DFT results

[vdW-DF3-opt2] MoOICl3 (P1): atomic volume = 24.7 Å3/atom
[r2SCAN] Au3Sn4 (C2/m), (100) surface, 7.5 Å film: theoretical VBM–CBM gap = 0.00 eV
[OFR2] Sr2Pt3AgAl4 (P-4m2): DOS within ~0.4 eV of E_F = 0.532 states/eV per atom
[PET-OMat-S (machine-learned potential)] Pt4Ni3Cu9 (Amm2), neutral Ni vacancy (next to 7 Cu, 1 Ni and 4 Pt), 32-atom cell, from the pure elements: E_f = 1.01 eV